{"compound": "low-density a-InGaZnO4 (ρ = 5.24 g/cm³)", "system": "Zn atom (neighbours O at 1.87 and 1.91 Å; nearest metal In at 2.91 Å; 1.84 Å from the defect) at an O vacancy holding one H (charge 0; as H on metal; the missing O was bonded to 1 In and 2 Zn; nearest metals Zn at 1.8 Å, In at 1.9 Å, Zn at 2.1 Å, Zn at 2.5 Å and Zn at 3.2 Å)", "method": "LAK on r2SCAN geometries", "remark": "a learned potential made the glass; this form is never the stable one in HSE06", "l = 0 component of the spin population in the atom's PAW augmentation sphere [electrons]": 0.046, "p-electron spin moment of the atom within its PAW sphere [electrons]": 0.049, "d component of the site-projected spin magnetisation (PAW sphere) [electrons]": 0.008}